DFT results

Within r²SCAN, a neutral Al vacancy in tetragonal trititanium aluminide (Ti3Al) (space group I4/mmm) (supercell of 36 atoms) is found to have a mean outward displacement of first-shell atoms from the defect site of 0.031 Å and a greatest distance moved by any host atom of 0.042 Å.